At the r2SCAN+rVV10 shifted to the HSE06 gap level, C6H14Mo2N2O8S4Zn (space group P2_1, no. 4) shows a refractive index along the b axis at 589 nm of 1.96, a 589 nm refractive index for polarization 51° off the c-axis of 1.97 and a refractive index at 589 nm in a direction 32° from the a axis of 2.16.
According to r2SCAN+rVV10 shifted to the HSE06 gap, MoTeS (space group R3m) has a refractive index perpendicular to the c axis at 589 nm of 5.55 and an index of refraction along c at a wavelength of 589 nm of 4.03.
At the r2SCAN+rVV10 shifted to the HSE06 gap level, Rb3YNp2S6 (space group C2/m, no. 12) shows a n(589 nm, E ⊥ ab) of 2.20, a refractive index at 589 nm for light polarized along a of 2.80 and a refractive index along the b axis at 589 nm of 2.81.
According to r2SCAN shifted to the HSE06 gap, AuRu(PO4)2 (space group P-1, no. 2) has a 589 nm refractive index along an indicatrix axis inclined at 43° to b of 2.45, a refractive index at 589 nm in a direction 24° from the a axis of 3.22 and a 589 nm refractive index for polarization 14° off the c-axis of 4.98.